DFT results

PBEsol predicts that C4 Hf1 Sn1 Ti2 [P3m1] (remark: doubtful: two programs disagree under PBEsol) has a hole conductivity effective mass (directional harmonic mean) of 0.471 m₀.

SevenNet-l3i5 (machine-learned potential) gives Cd1 O6 Pb1 Y2 [R3] an incompressibility of 120 GPa.